Simulation summary

compound & space group & system & experiment & theory & remark & result \\
\hline
MnNiAl2 & P4/mmm & - & - & SevenNet-0 (machine-learned potential) & - & volume 12.3 Å³ per atom \\
α-cristobalite SiO$_{2}$ & - & - & SiO2 (phase not stated): band gap = 9.0 eV (indirect) & revPBE+D3(BJ) & - & theoretical band gap 5.88 eV \\
GeSi4C5 & I-4m2 & - & - & LDA & - & volume 10.3 Å³ per atom \\
CsPbBr$_{2}$I & P4/mmm & - & - & GW (G0W0@PBE) & - & theoretical smallest direct gap 2.057 eV \\
GeBiSbTe4 & - & sheet & - & HSE06 & doubtful: the step to a band edge, which was taken from another method's bands, may not hold here & theoretical band gap 0.64 eV \\
GeSe & F$\bar{4}$3m & - & GeSe (Pnma): formation enthalpy = -50.3 kJ/mol (298.15 K) & PET-OMAD-S (machine-learned potential) & doubtful: it includes the strain energy of another functional's geometry & formation energy 0.08 eV per atom \\
GeSi$_{3}$C$_{3}$Sn & P3m1 & - & - & GFN1-xTB (tight binding) & without LO-TO splitting & highest zone-center phonon 768 cm⁻¹ \\
MgCd3Se4 & Amm2 & +1.5% uniaxial strain along [100] & - & r²SCAN & - & theoretical smallest direct gap 1.423 eV \\